DD-RSH-CAM run on MgZnSe2 (P-4m2), Cu on Mg's site, an ordered alloy finished: closest copper–selenium distance, charge state +2 = 2.35 Å, displacement of Cu from the lattice site in charge state +2 = 0.55 Å, closest copper–selenium distance, charge state 0 = 2.45 Å, displacement of Cu from the lattice site in charge state 0 = 0.02 Å, closest copper–selenium distance, charge state -1 = 2.47 Å, displacement of Cu from the lattice site in charge state -1 = 0.01 Å